Relaxed structures from a DFT study of Mn on Sc's site in ScAl7N8 (Cm)

They can include metastable forms and reference structures, such as a clean host or a free molecule. Learned potentials proposed many of the starting structures, and made any amorphous part.

A periodic cell (Al28MnN32Sc3, charge +4), relaxed in r2SCAN:
64
Lattice="-5.0116 6.3218 5.4805 5.0116 6.3218 -5.4805 -5.0257 6.3218 -5.484" pbc="T T T"
Al 0.053 11.098 -8.164
N -0.621 9.53 -7.465
Al -2.501 9.504 -7.346
Al -2.466 12.643 -7.298
N -0.543 12.643 -7.28
Mn -4.972 6.322 -5.475
Al -0.004 6.321 -5.472
N 1.915 6.322 -5.467
Al -4.94 9.513 -5.53
N -3.023 9.489 -5.48
Sc -0.034 9.499 -5.489
N 2.077 9.45 -5.47
N -2.985 12.644 -5.483
Al -4.939 15.774 -5.529
N -3.023 15.797 -5.481
N -5.503 7.75 -4.652
N -5.503 17.538 -4.652
Al 2.463 7.871 -4.562
N -0.641 7.798 -4.522
Al -2.491 7.964 -4.499
N -5.593 10.897 -4.49
Al -2.474 11.106 -4.526
Al -2.473 14.181 -4.526
N -5.593 14.39 -4.49
N -0.583 11.178 -4.433
Al 0.029 4.779 -2.755
N 1.957 4.763 -2.758
Al 0.029 7.863 -2.755
N 1.957 7.88 -2.757
N -3.085 4.73 -2.725
Al -4.959 7.866 -2.683
N -3.085 7.913 -2.725
Al -4.982 11.029 -2.733
Al 0.071 11.006 -2.717
N -3.053 11.068 -2.704
N -3.053 14.218 -2.704
Al -4.982 14.259 -2.733
N -5.632 9.435 -1.984
N -0.61 6.321 -1.938
Al -7.512 9.461 -1.866
Al -7.468 12.643 -1.922
Al -2.44 3.153 -1.819
N -0.524 3.178 -1.832
Al -2.488 6.321 -1.836
Al -2.439 9.49 -1.818
N -0.524 9.464 -1.831
N -5.58 12.644 -1.827
Al -2.601 12.643 -1.792
N -0.509 12.643 -1.628
N -2.996 6.321 0.025
Sc -0.04 6.321 0.016
Sc -5.046 9.467 -0.008
N -2.934 9.514 0.011
N -8.241 12.643 -0.005
Al -4.955 6.321 0.058
Al -2.456 4.709 0.939
Al -2.455 7.933 0.938
Al -2.549 11.094 0.917
N -5.594 7.786 1.047
Al -7.502 11 0.982
N -5.653 11.166 0.959
N -3.066 4.745 2.764
N -3.066 7.898 2.764
Al -4.94 7.958 2.763

A periodic cell (Al28MnN32Sc3, charge +4, atomic moments summing to 3.4 μB), relaxed in r2SCAN:
64
Lattice="-5.0116 6.3218 5.4805 5.0116 6.3218 -5.4805 -5.0257 6.3218 -5.484" pbc="T T T"
Al 0.051 11.109 -8.222
N -0.63 9.516 -7.516
Al -2.532 9.502 -7.35
Al -2.473 12.643 -7.305
N -0.528 12.643 -7.269
Al -2.532 15.785 -7.35
Mn -4.983 6.321 -5.483
N -3.163 6.322 -5.481
Al 0.021 6.321 -5.464
N 1.928 6.322 -5.472
Al -4.939 9.453 -5.516
N -3.003 9.489 -5.477
Sc -0.065 9.484 -5.505
N 2.041 9.453 -5.475
N -2.986 12.643 -5.471
Al -4.939 15.833 -5.516
N -3.002 15.797 -5.477
N -5.533 7.804 -4.616
Al 2.503 7.871 -4.57
N -5.534 17.483 -4.616
N -0.633 7.797 -4.511
Al -2.504 7.917 -4.518
N -5.598 10.872 -4.48
Al -2.478 11.086 -4.522
Al -2.478 14.2 -4.522
N -5.597 14.414 -4.481
N -0.57 11.176 -4.442
N 1.959 4.765 -2.754
N 1.959 7.879 -2.754
N -3.076 4.733 -2.717
Al 0.033 4.768 -2.748
Al -4.96 7.856 -2.742
N -3.076 7.911 -2.717
Al 0.033 7.875 -2.748
Al 0.055 11.045 -2.692
Al -4.955 11.059 -2.719
N -3.046 11.066 -2.704
Al -4.955 14.228 -2.72
N -3.046 14.221 -2.704
N -5.642 9.449 -2.036
N -0.596 6.321 -1.915
Al -7.49 12.643 -1.87
Al -2.437 3.163 -1.816
N -0.515 3.177 -1.827
Al -2.49 6.322 -1.844
Al -2.436 9.48 -1.816
N -0.514 9.466 -1.827
N -5.576 12.643 -1.825
Al -2.528 12.643 -1.788
N -0.538 12.643 -1.708
Al -4.957 6.321 0.049
N -2.965 6.322 0.03
Sc -0.073 6.321 0.046
Sc -5.077 9.481 -0.024
N -2.971 9.511 0.005
Al -2.486 4.687 0.948
Al -2.486 7.956 0.948
Al -2.509 11.093 0.91
N -5.581 7.788 1.039
Al -7.516 11.048 0.963
N -5.644 11.167 0.97
N -3.067 4.746 2.761
Al -4.957 7.92 2.789
N -3.066 7.897 2.761

A periodic cell (Al28MnN32Sc3, charge +2, atomic moments summing to 1.9 μB), relaxed in r2SCAN:
64
Lattice="-5.0116 6.3218 5.4805 5.0116 6.3218 -5.4805 -5.0257 6.3218 -5.484" pbc="T T T"
Al 0.049 11.095 -8.196
N -0.621 9.526 -7.459
Al -2.505 9.503 -7.343
Al -2.457 12.644 -7.301
N -0.533 12.643 -7.281
Al -2.504 15.783 -7.344
Mn -4.99 6.321 -5.476
N -3.166 6.322 -5.483
Al 0.001 6.321 -5.47
N 1.92 6.322 -5.469
Al -4.953 9.483 -5.509
N -3.024 9.493 -5.478
Sc -0.029 9.499 -5.485
N 2.068 9.457 -5.474
N -2.973 12.643 -5.481
Al -4.953 15.803 -5.509
N -3.024 15.793 -5.478
N -5.537 7.808 -4.61
Al 2.507 7.876 -4.567
N -5.537 17.478 -4.609
N -0.64 7.8 -4.522
Al -2.506 7.928 -4.521
N -5.593 10.91 -4.497
Al -2.472 11.094 -4.527
Al -2.472 14.192 -4.527
N -5.593 14.376 -4.497
N -0.582 11.175 -4.434
Al 0.026 4.772 -2.757
N 1.952 4.764 -2.756
Al 0.026 7.871 -2.757
N 1.952 7.879 -2.756
N -3.079 4.731 -2.723
Al -4.963 7.869 -2.716
N -3.079 7.913 -2.722
Al -4.984 11.032 -2.735
Al 0.063 11.039 -2.699
N -3.061 11.066 -2.706
N -3.061 14.221 -2.707
Al -4.984 14.255 -2.734
N -5.631 9.439 -1.979
N -0.61 6.322 -1.938
Al -7.486 12.643 -1.877
Al -2.438 3.159 -1.822
N -0.521 3.176 -1.832
Al -2.491 6.321 -1.835
Al -2.437 9.483 -1.821
N -0.52 9.467 -1.831
N -5.582 12.643 -1.827
Al -2.547 12.643 -1.795
N -0.545 12.643 -1.706
N -3.004 6.321 0.027
Sc -0.025 6.321 0.014
Sc -5.041 9.466 -0.004
N -2.944 9.507 0.007
Al -4.962 6.321 0.056
Al -2.454 4.708 0.943
Al -2.454 7.935 0.943
Al -2.505 11.089 0.914
N -5.594 7.79 1.046
Al -7.518 11.037 0.958
N -5.652 11.164 0.958
N -3.064 4.744 2.76
Al -4.949 7.926 2.781
N -3.064 7.899 2.761

A periodic cell (Al28MnN32Sc3, atomic moments summing to 3.7 μB), relaxed in r2SCAN with forces of up to 0.21 eV/Å left:
64
Lattice="-5.0116 6.3218 5.4805 5.0116 6.3218 -5.4805 -5.0257 6.3218 -5.484" pbc="T T T"
Al 0.024 11.067 -8.227
N -0.629 9.497 -7.426
Al -2.515 9.491 -7.332
Al -2.449 12.643 -7.311
N -0.533 12.643 -7.293
Al -2.515 15.796 -7.332
N -3.072 6.322 -5.484
Al 0.028 6.322 -5.46
N 1.965 6.321 -5.467
Al -4.985 9.461 -5.47
N -3.034 9.491 -5.472
Sc -0.015 9.481 -5.48
N 2.071 9.467 -5.478
N -2.959 12.643 -5.485
Al -4.985 15.825 -5.47
N -3.034 15.796 -5.472
Al 2.582 7.894 -4.552
N -0.627 7.798 -4.509
N -5.553 7.937 -4.529
Al -2.512 7.896 -4.536
N -5.599 10.954 -4.498
Al -2.469 11.083 -4.533
N -0.582 11.155 -4.475
Al -2.469 14.204 -4.533
N -5.599 14.333 -4.498
N -5.553 17.35 -4.529
N -3.083 4.727 -2.719
Al 0.023 4.763 -2.749
N 1.942 4.759 -2.745
Al -4.987 7.898 -2.746
N -3.083 7.916 -2.719
Al 0.023 7.88 -2.749
N 1.942 7.884 -2.745
Al -4.993 11.042 -2.732
N -3.076 11.06 -2.717
Al 0.035 11.082 -2.706
Al -4.993 14.244 -2.732
N -3.076 14.226 -2.717
N -0.621 6.321 -1.939
N -5.641 9.468 -1.946
N -0.58 12.643 -1.872
Al -2.439 3.159 -1.826
N -0.523 3.17 -1.831
Al -2.507 6.321 -1.842
Al -2.439 9.483 -1.825
N -0.524 9.473 -1.831
Al -7.495 12.643 -1.838
N -5.573 12.643 -1.818
Al -2.484 12.643 -1.821
Al -4.98 6.321 0.038
N -3.02 6.321 0.02
Sc -0.009 6.322 0.003
Sc -5.027 9.484 0.001
N -2.942 9.498 0.003
Mn -9.996 12.644 -0.011
Al -2.458 4.717 0.945
Al -2.458 7.926 0.945
Al -7.524 11.069 0.945
Al -2.429 11.07 0.929
N -5.594 7.809 1.006
N -5.639 11.167 0.972
N -3.071 4.748 2.755
Al -4.977 7.882 2.775
N -3.071 7.896 2.755

A periodic cell (Al28MnN32Sc3, charge -2, atomic moments summing to 3.9 μB), relaxed in r2SCAN with forces of up to 0.11 eV/Å left:
64
Lattice="-5.0116 6.3218 5.4805 5.0116 6.3218 -5.4805 -5.0257 6.3218 -5.484" pbc="T T T"
Al 0.008 11.079 -8.267
N -0.629 9.494 -7.451
Al -2.51 9.484 -7.338
Al -2.444 12.646 -7.297
N -0.53 12.642 -7.264
Mn -4.901 6.537 -5.608
Al -0.024 6.318 -5.468
N 1.903 6.321 -5.469
Al -4.959 9.302 -5.522
N -2.977 9.506 -5.468
Sc -0.045 9.485 -5.496
N 2.028 9.469 -5.488
N -2.951 12.648 -5.469
N -3.032 15.794 -5.456
Al -4.995 15.858 -5.454
Al -2.489 7.872 -4.566
N -0.591 7.815 -4.487
Al 2.534 7.885 -4.538
N -5.59 10.905 -4.526
Al -2.46 11.083 -4.525
N -0.575 11.153 -4.482
Al -2.45 14.208 -4.512
N -5.588 14.315 -4.525
N -5.586 17.345 -4.527
N -5.679 7.982 -4.411
Al -5.001 11.018 -2.756
Al -4.995 14.244 -2.756
N -3.097 4.74 -2.732
Al 0.026 4.774 -2.745
N 1.943 4.767 -2.731
Al -5.007 7.904 -2.729
N -3.088 7.915 -2.729
Al 0.022 7.889 -2.731
N 1.92 7.886 -2.702
N -3.1 11.037 -2.729
Al 0.024 11.082 -2.706
N -3.093 14.239 -2.718
N -0.687 12.585 -1.958
N -0.572 3.227 -1.859
Al -2.516 6.32 -1.852
N -0.633 6.331 -1.939
N -5.644 9.478 -1.901
N -5.543 12.637 -1.863
Al -2.462 3.175 -1.831
Al -7.526 9.479 -1.831
Al -2.442 9.484 -1.832
N -0.528 9.473 -1.827
Al -7.469 12.649 -1.823
Al -2.519 12.631 -1.816
N -3.014 6.313 0.014
Sc -0.005 6.285 0.001
Sc -5.01 9.473 0.039
N -2.934 9.49 -0.007
N -7.864 12.623 -0.008
Al -4.976 6.329 0.066
Al -2.446 4.692 0.937
Al -2.445 7.923 0.931
Al -7.5 11.082 0.935
Al -2.411 11.093 0.914
N -5.607 11.152 0.988
N -5.575 7.808 1.053
N -3.034 7.893 2.726
N -3.068 4.745 2.752
Al -4.959 7.861 2.916

A periodic cell (Al28MnN32Sc3, charge -4, atomic moments summing to 2.6 μB), relaxed in r2SCAN with forces of up to 0.11 eV/Å left:
64
Lattice="-5.0116 6.3218 5.4805 5.0116 6.3218 -5.4805 -5.0257 6.3218 -5.484" pbc="T T T"
Al 0.006 11.087 -8.248
N -0.62 9.524 -7.402
Al -2.494 9.502 -7.333
Al -2.43 12.644 -7.28
N -0.519 12.644 -7.236
Al -0.124 6.321 -5.465
Al -4.943 9.27 -5.533
N 2.051 9.442 -5.507
N -2.964 9.511 -5.455
Sc -5.016 12.643 -5.478
N -2.932 12.643 -5.455
N -2.964 15.776 -5.455
Al -4.943 16.017 -5.533
N -2.755 6.322 -5.394
N 1.81 6.321 -5.438
Sc -0.022 9.514 -5.443
Al 2.574 7.851 -4.563
N -5.559 10.897 -4.579
N -5.559 14.389 -4.578
N -0.588 7.839 -4.47
N -5.627 7.904 -4.476
Al -2.48 7.895 -4.532
Al -2.433 11.092 -4.483
Al -2.433 14.194 -4.483
N -5.627 17.382 -4.476
N -0.542 11.171 -4.399
Al -5.006 7.878 -2.768
Al -5.074 11.014 -2.772
Al -5.074 14.272 -2.772
N -3.095 4.729 -2.719
Al 0.03 4.751 -2.728
N 1.936 4.781 -2.708
N -3.096 7.914 -2.718
Al 0.029 7.892 -2.728
N 1.936 7.863 -2.708
N -3.178 11.027 -2.737
N -3.178 14.26 -2.737
Al 0.109 11.182 -2.487
N -0.568 3.201 -1.856
Al -2.507 6.321 -1.86
N -0.625 6.321 -1.939
N -5.631 9.441 -1.922
N -0.568 9.442 -1.857
Al -7.505 9.463 -1.852
N -5.593 12.643 -1.876
N -0.943 12.643 -1.939
Al -2.461 3.141 -1.843
Al -2.46 9.502 -1.843
Al -7.663 12.643 -1.816
Al -2.702 12.643 -1.801
N -2.986 6.321 0.003
Sc -5.034 9.451 0.038
N -2.961 9.522 -0.027
Al -4.952 6.321 0.11
Al -2.408 4.671 0.892
Al -2.408 7.972 0.892
Al -7.491 11.07 0.948
Al -2.437 11.114 0.918
N -5.599 11.126 1.011
N -5.554 7.794 1.082
N -2.955 4.663 2.659
N -2.955 7.98 2.659
Al -4.902 7.783 2.993
Mn -4.711 6.321 5.052

A periodic cell (Al28MnN32Sc3, charge -3, atomic moments summing to 3.1 μB), relaxed in r2SCAN with forces of up to 0.12 eV/Å left:
64
Lattice="-5.0116 6.3218 5.4805 5.0116 6.3218 -5.4805 -5.0257 6.3218 -5.484" pbc="T T T"
Al 0.023 11.087 -8.28
N -0.61 9.491 -7.488
Al -2.487 9.5 -7.365
N -0.527 12.645 -7.265
Al -2.446 12.655 -7.302
Al -2.515 15.79 -7.322
Al -4.91 9.226 -5.498
Sc -0.162 9.491 -5.49
N 1.934 9.479 -5.506
N -2.875 9.577 -5.507
N -2.948 12.661 -5.469
N -3.029 15.773 -5.461
Al -4.991 15.871 -5.456
Mn -4.738 6.709 -5.408
Al -2.638 7.842 -4.602
Al 2.396 7.885 -4.551
N -0.653 7.8 -4.486
N -5.582 10.879 -4.533
Al -2.437 11.112 -4.522
Al -2.436 14.207 -4.512
N -5.58 14.315 -4.538
N -5.568 17.372 -4.541
N -5.86 7.981 -4.402
N -0.561 11.191 -4.448
Al -4.999 7.894 -2.795
Al -4.988 11.007 -2.765
Al -4.974 14.24 -2.77
N -3.084 4.742 -2.74
Al 0.033 4.756 -2.739
N 1.95 4.778 -2.746
N -3.073 7.927 -2.668
Al -0.024 7.89 -2.735
N 1.868 7.883 -2.689
N -3.082 11.047 -2.725
Al 0.031 11.113 -2.674
N -3.074 14.234 -2.72
N -0.631 6.315 -1.935
N -5.639 9.468 -1.913
Al -7.452 12.622 -1.871
N -5.533 12.634 -1.904
N -0.646 12.604 -1.869
Al -2.469 3.173 -1.817
N -0.571 3.219 -1.837
Al -2.509 6.322 -1.848
Al -2.43 9.493 -1.822
N -0.525 9.487 -1.822
Al -2.485 12.638 -1.79
N -7.771 12.528 -0.083
N -3 6.308 0.021
Sc -0.003 6.269 0.001
Sc -4.989 9.458 0.026
N -2.916 9.503 0.006
Al -5.11 12.628 0.001
N -3.171 12.63 -0.002
Al -4.959 6.334 0.068
Al -2.452 4.659 0.92
Al -2.435 7.926 0.927
Al -7.48 11.045 0.924
Al -2.399 11.123 0.902
N -5.594 11.115 0.997
N -5.562 7.809 1.061
N -3.065 4.726 2.728
N -3.026 7.894 2.722
Al -4.95 7.857 2.953

A periodic cell (Al28MnN32Sc3, charge -3, atomic moments summing to 4.5 μB), relaxed in r2SCAN with forces of up to 0.15 eV/Å left:
64
Lattice="-5.0116 6.3218 5.4805 5.0116 6.3218 -5.4805 -5.0257 6.3218 -5.484" pbc="T T T"
Al 0.01 11.077 -8.278
N -0.629 9.489 -7.492
Al -2.501 9.486 -7.348
Al -2.456 12.635 -7.277
N -0.529 12.639 -7.268
Mn -4.895 6.552 -5.593
Al -0.02 6.324 -5.463
N 1.902 6.319 -5.471
Al -4.955 9.302 -5.52
N -2.958 9.504 -5.468
Sc -0.103 9.501 -5.517
N 2.013 9.466 -5.496
N -2.921 12.639 -5.462
N -3.025 15.793 -5.454
Al -4.991 15.857 -5.454
Al -2.481 7.87 -4.566
N -0.591 7.808 -4.481
Al 2.516 7.894 -4.545
N -5.611 10.865 -4.509
Al -2.446 11.097 -4.525
Al -2.451 14.188 -4.512
N -5.596 14.346 -4.526
N -5.578 17.359 -4.543
N -5.694 7.979 -4.409
N -0.565 11.178 -4.449
Al -4.997 11.019 -2.76
Al -4.981 14.234 -2.778
N -3.098 4.74 -2.735
Al 0.034 4.789 -2.736
N 1.951 4.764 -2.745
Al -5.016 7.903 -2.73
N -3.098 7.919 -2.733
Al 0.024 7.884 -2.73
N 1.922 7.884 -2.702
N -3.095 11.034 -2.719
Al 0.031 11.091 -2.697
N -3.082 14.237 -2.716
N -0.655 6.34 -1.973
N -0.569 3.231 -1.858
Al -2.517 6.322 -1.853
N -5.644 9.476 -1.901
N -5.539 12.636 -1.859
N -0.681 12.592 -1.939
Al -2.461 3.178 -1.821
Al -7.523 9.474 -1.83
Al -2.438 9.481 -1.83
N -0.525 9.477 -1.827
Al -7.46 12.648 -1.825
Al -2.513 12.633 -1.819
N -3.017 6.312 0.016
Sc -0.049 6.257 0.017
Sc -5.015 9.474 0.045
N -2.933 9.495 -0.009
N -7.86 12.619 -0.01
Al -4.979 6.327 0.075
Al -2.461 4.678 0.933
Al -2.439 7.925 0.928
Al -7.493 11.079 0.935
Al -2.405 11.095 0.907
N -5.606 11.153 0.989
N -5.568 7.81 1.061
N -3.037 7.888 2.724
N -3.066 4.744 2.762
Al -4.959 7.865 2.913

A periodic cell (Al28MnN32Sc3, charge -1, atomic moments summing to 4.5 μB), relaxed in r2SCAN:
64
Lattice="-5.0116 6.3218 5.4805 5.0116 6.3218 -5.4805 -5.0257 6.3218 -5.484" pbc="T T T"
Al 0.017 11.057 -8.242
N -0.633 9.486 -7.422
Al -2.517 9.484 -7.327
Al -2.444 12.643 -7.309
N -0.529 12.643 -7.298
Al -0.003 6.322 -5.456
N 1.927 6.322 -5.468
Al -4.996 9.45 -5.456
N -3.036 9.485 -5.468
Sc -0.011 9.483 -5.481
N 2.062 9.479 -5.483
N -2.957 12.643 -5.482
Al -4.996 15.837 -5.456
N -3.036 15.802 -5.468
Al 2.57 7.89 -4.554
N -0.593 7.817 -4.489
Al -2.483 7.877 -4.547
N -5.607 7.983 -4.5
N -5.604 10.964 -4.501
Al -2.47 11.076 -4.534
N -0.586 11.155 -4.486
Al -2.469 14.21 -4.534
N -5.604 14.322 -4.501
N -5.608 17.304 -4.5
Al -4.994 7.907 -2.762
N -3.081 4.727 -2.726
Al 0.032 4.756 -2.736
N 1.94 4.758 -2.726
N -3.081 7.916 -2.725
Al 0.032 7.886 -2.736
N 1.94 7.885 -2.726
Al -4.989 11.043 -2.738
N -3.081 11.048 -2.724
Al 0.024 11.098 -2.706
Al -4.99 14.244 -2.737
N -3.082 14.238 -2.724
N -0.627 6.321 -1.94
N -5.644 9.479 -1.942
N -0.635 12.643 -1.93
Al -2.44 3.161 -1.827
N -0.524 3.164 -1.826
Al -2.513 6.321 -1.849
Al -7.527 9.481 -1.847
Al -2.439 9.482 -1.827
N -0.523 9.478 -1.826
Al -7.47 12.643 -1.818
N -5.546 12.643 -1.84
Al -2.494 12.643 -1.817
Al -4.985 6.321 0.032
N -3.027 6.321 0.015
Sc -0.007 6.321 -0.001
Sc -5.022 9.482 0
N -2.949 9.486 -0.003
Mn -9.97 12.643 -0.015
N -7.907 12.644 -0.006
Al -2.462 4.719 0.945
Al -2.462 7.924 0.945
Al -7.495 11.088 0.933
Al -2.442 11.075 0.926
N -5.597 7.809 0.994
N -5.604 11.147 0.991
N -3.073 4.752 2.754
Al -4.987 7.867 2.774
N -3.073 7.89 2.755

A periodic cell (Al28MnN32Sc3, charge +1, atomic moments summing to 2.8 μB), relaxed in r2SCAN with forces of up to 0.20 eV/Å left:
64
Lattice="-5.0116 6.3218 5.4805 5.0116 6.3218 -5.4805 -5.0257 6.3218 -5.484" pbc="T T T"
Al 0.033 11.087 -8.199
N -0.625 9.511 -7.44
Al -2.512 9.493 -7.337
Al -2.458 12.643 -7.301
N -0.538 12.644 -7.275
Al -2.511 15.793 -7.336
Al 0.017 6.322 -5.47
N 1.949 6.322 -5.475
Al -4.973 9.451 -5.483
N -3.034 9.482 -5.474
Sc -0.017 9.481 -5.484
N 2.078 9.453 -5.474
N -2.973 12.643 -5.48
Al -4.973 15.836 -5.488
N -3.035 15.805 -5.474
N -5.545 7.833 -4.533
N -0.635 7.795 -4.514
Al -2.513 7.899 -4.53
Al 2.547 7.877 -4.548
N -5.593 10.918 -4.498
Al -2.472 11.083 -4.535
N -0.583 11.155 -4.472
Al -2.472 14.203 -4.534
N -5.593 14.37 -4.499
N -5.546 17.458 -4.542
N -3.082 4.73 -2.718
Al 0.021 4.765 -2.748
N 1.942 4.761 -2.745
Al -4.978 7.882 -2.716
N -3.081 7.913 -2.717
Al 0.021 7.877 -2.749
N 1.942 7.882 -2.744
Al -4.986 11.036 -2.731
N -3.066 11.063 -2.715
Al 0.05 11.066 -2.721
N -3.066 14.223 -2.715
Al -4.985 14.251 -2.733
N -5.637 9.457 -1.955
N -0.613 6.321 -1.93
Al -7.492 12.643 -1.863
Al -2.436 3.156 -1.826
N -0.52 3.161 -1.829
Al -2.497 6.321 -1.835
Al -2.437 9.487 -1.825
N -0.521 9.479 -1.831
N -5.577 12.644 -1.828
Al -2.495 12.642 -1.818
N -0.544 12.637 -1.827
Al -4.969 6.32 0.047
N -3.006 6.322 0.026
Sc -0.021 6.322 0.017
Sc -5.029 9.482 0
N -2.935 9.512 0.007
Mn -10.02 12.645 -0.018
N -8.142 12.644 -0.027
Al -2.454 4.707 0.942
Al -2.453 7.936 0.943
Al -7.524 11.066 0.949
Al -2.468 11.089 0.93
N -5.595 7.805 1.012
N -5.646 11.169 0.967
N -3.065 4.743 2.75
Al -4.962 7.895 2.762
N -3.066 7.899 2.751

A periodic cell (Al28MnN32Sc3, charge +3, atomic moments summing to 1.1 μB), relaxed in r2SCAN with forces of up to 0.12 eV/Å left:
64
Lattice="-5.0116 6.3218 5.4805 5.0116 6.3218 -5.4805 -5.0257 6.3218 -5.484" pbc="T T T"
Al 0.048 11.099 -8.182
N -0.619 9.53 -7.459
Al -2.501 9.502 -7.347
Al -2.458 12.643 -7.299
N -0.535 12.643 -7.279
Mn -4.982 6.321 -5.479
Al -0.007 6.321 -5.477
N 1.909 6.322 -5.468
N 2.079 9.449 -5.47
Al -4.947 9.49 -5.517
N -3.019 9.492 -5.479
Sc -0.033 9.495 -5.485
N -2.978 12.644 -5.482
Al -4.947 15.797 -5.516
N -3.019 15.794 -5.479
N -5.515 7.788 -4.636
Al 2.487 7.865 -4.561
N -5.515 17.498 -4.636
N -0.645 7.796 -4.519
Al -2.504 7.941 -4.51
N -5.594 10.902 -4.498
Al -2.471 11.102 -4.522
Al -2.471 14.185 -4.521
N -5.594 14.385 -4.498
N -0.58 11.176 -4.434
Al 0.029 4.777 -2.755
N 1.954 4.763 -2.755
Al 0.029 7.865 -2.755
N 1.954 7.88 -2.755
N -3.083 4.728 -2.722
Al -4.964 7.866 -2.702
N -3.082 7.915 -2.722
Al -4.983 11.031 -2.735
Al 0.07 11.03 -2.705
N -3.062 11.067 -2.706
N -3.062 14.219 -2.706
Al -4.984 14.256 -2.735
N -5.63 9.435 -1.979
N -0.611 6.321 -1.934
Al -7.512 9.463 -1.866
Al -7.485 12.643 -1.894
Al -2.438 3.15 -1.823
N -0.52 3.178 -1.832
Al -2.491 6.322 -1.833
Al -2.437 9.493 -1.822
N -0.519 9.465 -1.832
N -5.586 12.643 -1.831
Al -2.564 12.643 -1.792
N -0.548 12.643 -1.676
N -3.001 6.321 0.025
Sc -0.031 6.321 0.019
Sc -5.044 9.47 -0.004
N -2.933 9.516 0.01
N -8.206 12.643 -0.009
Al -4.957 6.321 0.056
Al -2.454 4.71 0.942
Al -2.454 7.933 0.942
Al -2.525 11.099 0.92
N -5.592 7.789 1.046
Al -7.515 11.024 0.971
N -5.656 11.169 0.961
N -3.063 4.742 2.758
Al -4.942 7.935 2.775
N -3.063 7.9 2.759

A periodic cell (Al28MnN32Sc3, charge -2, atomic moments summing to 3.9 μB), relaxed in r2SCAN with forces of up to 0.21 eV/Å left:
64
Lattice="-5.0116 6.3218 5.4805 5.0116 6.3218 -5.4805 -5.0257 6.3218 -5.484" pbc="T T T"
Al 0.051 11.169 -8.323
N -0.617 9.527 -7.457
Al -2.496 9.496 -7.343
Al -2.457 12.643 -7.294
N -0.568 12.643 -7.226
Al -0.024 6.321 -5.473
N 1.908 6.322 -5.468
Al -4.992 9.467 -5.469
N -3.024 9.493 -5.473
Sc -0.036 9.508 -5.506
N 2.032 9.492 -5.491
N -2.97 12.643 -5.462
Al -4.992 15.819 -5.469
N -3.024 15.794 -5.473
Mn -4.923 6.322 -5.246
Al 2.54 7.901 -4.564
N -0.585 7.826 -4.505
Al -2.483 7.864 -4.55
N -5.669 8.06 -4.532
N -5.606 10.975 -4.508
Al -2.466 11.081 -4.518
N -0.586 11.159 -4.454
Al -2.466 14.206 -4.518
N -5.606 14.312 -4.508
N -5.668 17.227 -4.532
Al 0.022 4.753 -2.75
Al -4.961 7.795 -2.843
Al 0.022 7.889 -2.75
N -3.041 4.712 -2.719
N 1.925 4.764 -2.726
N -3.041 7.931 -2.719
N 1.925 7.879 -2.726
Al -4.988 11.024 -2.743
N -3.078 11.052 -2.713
Al 0.026 11.112 -2.671
N -3.078 14.235 -2.713
Al -4.988 14.262 -2.743
N -0.627 6.321 -1.954
N -5.628 9.438 -1.976
Al -2.511 6.322 -1.859
Al -7.508 9.468 -1.863
N -5.54 12.643 -1.863
N -0.608 12.643 -1.866
Al -2.438 3.158 -1.82
N -0.519 3.169 -1.826
Al -2.438 9.485 -1.82
N -0.519 9.474 -1.827
Al -7.464 12.643 -1.833
Al -2.464 12.643 -1.799
N -3.029 6.321 0.017
Sc -0.014 6.322 -0.008
Sc -5.047 9.457 -0.026
N -2.979 9.474 -0.01
N -7.855 12.643 -0.035
Al -4.992 6.322 0.058
Al -2.465 4.715 0.939
Al -2.465 7.927 0.939
Al -7.494 11.101 0.931
Al -2.471 11.064 0.917
N -5.597 7.806 1.026
N -5.597 11.138 0.975
N -3.068 4.747 2.749
N -3.068 7.896 2.749
Al -4.986 7.853 2.809
